Crystal; Space group; System; Method; Remark; Result
IrSi2Y2; -; (100) film, ~13 Å thick, indexed on the ordered crystal's axes, outermost Y replaced by Sc; GGA-PBEsol; -; work function 3.83 eV
hexagonal Al3LaNi2; #191; neutral antisite aluminum on the nickel sublattice, simulation box of 54 atoms; OFR2; -; density of states within about 0.4 eV of the Fermi level 0.598 states/eV per atom
NiC2N2S2; C2/m; neutral N vacancy, 42-atom cell; vdW-DF; -; calculated gap between filled and empty levels 0.027 eV
rhombohedral AlCoCu6(11-20) slab; #166; 4.0 Å slab; HISS; -; work function 4.51 eV
orthorhombic ordered Ga0.5Al0.5P0.25As0.75; #25; -; HSEsol; -; volume 21.8 Å³/atom
VIr3; Pm-3m; Li substituting for V, 1 in 8; HSE; -; density of states within about 0.4 eV of the Fermi level 0.388 states/eV per atom
C54 titanium digermanide(110) slab; -; 6.5 Å slab; HSE12; -; density of states within about 0.2 eV of the Fermi level 0.334 states/eV per atom
WSiGe; Amm2; -; TASK; -; calculated band gap 0.00 eV
Cs4ZnCd3As4; I-42m; -; PET-OMAD-S (machine-learned potential); -; "shear modulus (Hill average) 13.97 GPa; Young's modulus (Hill average) 34.18 GPa; highest zone-centre vibration of the computed cell 171.1 cm⁻¹; energy of mixing from CsCdAs and CsZnAs in the P4/nmm structure 7.594 meV/atom; Poisson's ratio (Hill average) 0.223; longitudinal speed of sound in a polycrystal 2.613 km/s"
tetragonal Au5Ta(110) slab; #123; 4.1 Å slab; r2SCAN+SOC; doubtful: it includes the strain energy of another functional's geometry; surface energy 1.41 J/m2
orthorhombic BaO3Sn2; #52; neutral missing tin atom, 24-atom supercell, referenced to the pure elements; GGA-PBEsol; -; formation energy 2.76 eV
In5Al2NP6; P1; Si substituting for P (site 3 of 6), 1 in 12; BEEF-vdW; doubtful: it includes the strain energy of another functional's geometry; substitution energy 2.24 eV